{"compound": "Cu2InAlO4", "space_group": "P2/m", "system": "(100) biaxial strain, ε = +1%", "method": "PBEsol", "volume per atom [Å^3/atom]": 11.9}
{"compound": "InAlPSb", "space_group": "Pmmm", "system": "with the lattice vectors of InGaPSb", "method": "PBEsol", "N(E) within ~0.2 eV of EF [states/eV per atom]": 0.501}
{"compound": "LiTiIrSi", "space_group": "F-43m", "method": "HSE06", "volume per atom [Å^3/atom]": 13.0}
{"compound": "Mn3Sn2", "space_group": "Pnma", "method": "r²SCAN", "remark": "doubtful", "volume per atom [Å^3/atom]": 18.5}
{"compound": "TiCo7", "space_group": "Fm-3m", "method": "RPA@PBEsol", "remark": "doubtful: it includes the strain energy of another functional's geometry", "ΔEf [eV atom⁻¹]": -0.09}
{"compound": "In", "space_group": "Im-3m", "method": "PBEsol", "crystallographic density Dx [g/cc]": 7.414, "nearest-neighbor distance averaged over all atoms [Å]": 3.221, "lattice parameter a [Å]": 3.719, "In-site bond length averaged over the 8 nearest neighbours [Å]": 3.221, "measured": "In (face-centred tetragonal, I4/mmm): density = 7.3 g/cm³ (293.2 K)"}
{"compound": "ZrAu5Ag2", "space_group": "I4/mmm", "method": "MACE-MPA-0 (machine-learned potential)", "remark": "without LO-TO splitting", "top zone-centre optical mode [cm⁻¹]": 150}
{"compound": "Tl3BiTe4", "space_group": "I4/mmm", "method": "HSE06", "remark": "doubtful: it includes the strain energy of another functional's geometry", "ΔEf [eV atom⁻¹]": -0.23}
{"compound": "Pb2STe", "space_group": "Cm", "method": "r²SCAN", "ΔEf [eV atom⁻¹]": -0.56}
{"compound": "Ni4AgSe8", "space_group": "F-43m", "system": "uniaxially strained by +0.8% along [111]", "method": "PBEsol+DMFT", "largest paramagnetic-state d-shell local moment at long times [μB]": 0.121, "maximum short-time (τ = 0) d-shell moment [μB]": 1.099, "quasiparticle mass renormalization": 1.150}
{"compound": "HfPdNiAl", "space_group": "F-43m", "method": "r²SCAN", "ΔEf [eV atom⁻¹]": -0.70}
{"compound": "V7Ni", "space_group": "I4/mmm", "method": "r²SCAN", "reflectance R at λ = 589 nm [%]": 64.96, "index of refraction at 589 nm": 2.637, "optical extinction coefficient at a wavelength of 589 nm": 4.108, "index of refraction at 193 nm": 0.709, "optical extinction coefficient at a wavelength of 193 nm": 2.359}
{"compound": "Cr6IrRh", "space_group": "Pm-3", "method": "AM05", "remark": "doubtful: it includes the strain energy of another functional's geometry", "ΔEf [eV atom⁻¹]": 0.00}
{"compound": "wolframite-type InVO4", "system": "(001) biaxial strain, ε = +0.8%", "method": "r²SCAN", "longest O bond length in the first coordination shell [Å]": 2.338, "relative change in the (001) interplanar spacing [%]": -0.681}
{"compound": "LaAsO4", "space_group": "I41/a", "method": "r²SCANh", "calculated band gap [eV]": 6.10}
{"compound": "rock-salt VN", "space_group": "Fm-3m", "system": "at 12 GPa", "method": "LDA", "N(E) within ~0.2 eV of EF [states/eV per atom]": 0.735, "average electron speed at the Fermi level [10⁵ m/s]": 4.875}
{"compound": "Np", "space_group": "Im-3m", "method": "CHGNet 0.3.0 (machine-learned potential)", "single-crystal elastic constant C11 [GPa]": 183.8, "single-crystal elastic constant C12 [GPa]": 128.6, "single-crystal elastic constant C44 [GPa]": -73.81}
{"compound": "C6H7NO3", "space_group": "P2_1/m", "method": "r²SCAN+D3(BJ)", "calculated band gap [eV]": 3.46}
{"compound": "Cs2FeSe2", "space_group": "Ibam", "method": "PBEsol", "Debye temperature from elastic wave velocities [K]": 128.7}
{"compound": "Ti3Pt4Bi4", "space_group": "I-42m", "method": "GLLB-SC", "directionally averaged hole effective mass (harmonic mean) [m_e]": 0.575}
{"compound": "CdZnSeTe", "space_group": "R3m", "method": "LDA", "lowest q = 0 optical phonon frequency ν_opt (minus sign if imaginary) [cm⁻¹]": 32.86}
{"compound": "Sm2CoGe2", "space_group": "C2/m", "method": "PBE", "remark": "4f levels left out", "calculated lowest unoccupied minus highest occupied band energy on the Brillouin-zone sampling grid (can exceed the band gap, 0 if smaller than 0.1 eV) [eV]": 0.00}
{"compound": "InAlS2", "space_group": "Cm", "system": "on the lattice of InAlSe2", "method": "PBEsol", "Debye temperature from elastic wave velocities [K]": 153.5}
{"compound": "Sr2PdAl", "space_group": "R3m", "method": "HSE06", "lowest q = 0 optical phonon frequency ν_opt (minus sign if imaginary) [cm⁻¹]": 64.30}